First-principles data

Formula & Space group & Case & Method & Lowest optical phonon frequency at Γ (imaginary shown as negative) [cm⁻¹] \\
\hline
ordered Sn$_{0.125}$Ge$_{0.125}$Si$_{0.75}$ & R3m & +3.6% biaxial strain in the (0001) plane & GFN1-xTB (tight binding) & 71.94 \\
AlB4As5 & R3m & - & PET-MAD-S 1.6 (machine-learned potential) & 71.67 \\